Calculated properties

Task: estimate the HISS result for a Si vacancy with added 4 H near the interface of HfSiO₄ on Si(001) (top interface HfSiO₄/Si(001), no. 1, 3.1 Å on the Si side) (remark: one site in one model; includes a wider rearrangement of the stack; the defect moves or rebonds away from this site; not checked against measurements).
Answer: total energy gain from adding 4 free H atoms, charge state 0 throughout 10.89 eV, dissociation energy into 4 free H atoms, Fermi level at the VBM of Si 10.89 eV, E_bind (positive = bound) referenced to 4 H atoms in vacuum, EF = (E_VBM + E_CBM)/2 of Si 10.89 eV and binding energy relative to 4 free H atoms (positive if bound), Fermi level at the CBM of Si 10.89 eV